DFT results

According to r²SCAN+rVV10, TaF5 on the Ru(0001) surface covered by one monolayer of H occupying fcc threefold hollows (coverage 0.99 per nm², intact) has a closest bonding distance of adsorbate Ta to surface H of 2.68 Å and a largest change in Ta–F bond distance upon adsorption of 0.030 Å.